DFT results

Formula; Space group; Case; Functional; Remark; Result
1T-FeCl2; P-3m1; sheet, 4 layers; PW91; -; "density of states within about 0.2 eV of the Fermi energy 0.763 states/eV per atom; spin polarisation near the Fermi level -100 %; maximum site-projected spin moment 3.531 Bohr magnetons"
TiO; P-62m; -; PBE; doubtful; density of states within about 0.2 eV of the Fermi energy 0.147 states/eV per atom
cubic dimagnesium stannide(110); -; thickness t = 11.9 Å; PBEsol; doubtful; density of states within about 0.2 eV of the Fermi energy 0.059 states/eV per atom
α-lanthanum carbide(001); -; thickness t = 16.3 Å; LDA; -; density of states within about 0.2 eV of the Fermi energy 0.332 states/eV per atom
VNiSi; F-43m; (110) surface, 9.6 Å film; PBEsol; doubtful; density of states within about 0.2 eV of the Fermi energy 0.755 states/eV per atom
AuAg₃(0001); P6₃/mmc; thickness t = 9.6 Å; WC; doubtful; density of states within about 0.2 eV of the Fermi energy 0.194 states/eV per atom
CoNiSi₄(110); I4₁/amd; thickness t = 7.5 Å; r2SCAN; -; density of states within about 0.2 eV of the Fermi energy 0.384 states/eV per atom
CoPt; -; slab model of the (112̄0) surface, film thickness ~8 Å, {110}-oriented with respect to the parent cubic axes, Fe in place of the outermost Co; optB88-vdW; -; "density of states within about 0.2 eV of the Fermi energy 1.127 states/eV per atom; spin polarisation near the Fermi level -60.38 %; maximum site-projected spin moment 3.188 Bohr magnetons"
RuIr(112̄0); R3̄m; thickness t = 5.4 Å; LDA; -; density of states within about 0.2 eV of the Fermi energy 1.228 states/eV per atom
Ag; Fm-3m; -; PBE; -; "density of states within about 0.2 eV of the Fermi energy 0.275 states/eV per atom; mean Fermi velocity ⟨vF⟩ 13.91 10⁵ m/s"
Nb₂WCN₂(112̄0); P3m1; thickness t = 4.4 Å; PBE; -; density of states within about 0.2 eV of the Fermi energy 0.754 states/eV per atom
ZrSnS₂Se₂; P2/m; 2D slab, 1-layer slab; LDA; doubtful; density of states within about 0.2 eV of the Fermi energy 0.189 states/eV per atom
cobalt metal; -; slab model of the (111) surface, roughly 8 angstroms thick; PBE+rVV10L; -; "density of states within about 0.2 eV of the Fermi energy 0.821 states/eV per atom; spin polarisation near the Fermi level -63.79 %; maximum site-projected spin moment 1.729 Bohr magnetons"
PbBi; Fm3̄m; -; RPBE; doubtful; density of states within about 0.2 eV of the Fermi energy 0.697 states/eV per atom
ZrTiSe3Te; Pm; sheet, 3 layers; LDA; doubtful: differences from other cells or methods may come from unequal k-meshes, smearings or other settings; density of states within about 0.2 eV of the Fermi energy 0.268 states/eV per atom
Nb₂SC MAX phase; P6₃/mmc; -; PBEsol; -; density of states within about 0.2 eV of the Fermi energy 0.416 states/eV per atom
B20 nickel monosilicide; -; -; r2SCAN; -; density of states within about 0.2 eV of the Fermi energy 0.310 states/eV per atom
Hf₂PtCu(110); P4/mmm; thickness t = 7.0 Å; RPBE; -; density of states within about 0.2 eV of the Fermi energy 1.097 states/eV per atom
tetragonal molybdenum(IV) oxide(100); -; thickness t = 4.7 Å; PBE; doubtful: the cells may be in different spin or electronic states, so their differences needn't come from the stated change; "density of states within about 0.2 eV of the Fermi energy 0.715 states/eV per atom; spin polarisation near the Fermi level -4.37 %; maximum site-projected spin moment 1.292 Bohr magnetons"
C11b molybdenum digermanide(001); -; thickness t = 16.4 Å; PBE+rVV10L; -; density of states within about 0.2 eV of the Fermi energy 0.499 states/eV per atom
Ti; -; (0001) film, about 9 Å thick, with Ag for the outermost Ti; PBE; -; density of states within about 0.2 eV of the Fermi energy 1.095 states/eV per atom
Ca₂Y₂CAs₂(112̄0); P6̄m2; thickness t = 10.4 Å; LDA; doubtful; density of states within about 0.2 eV of the Fermi energy 0.181 states/eV per atom
RuNi(112̄0); R3̄m; thickness t = 9.1 Å; PBEsol; -; density of states within about 0.2 eV of the Fermi energy 1.760 states/eV per atom
niobium monohydride; -; slab model of the (001) surface, ~8 Å thick, outermost H replaced by Cl; PBE; -; density of states within about 0.2 eV of the Fermi energy 1.135 states/eV per atom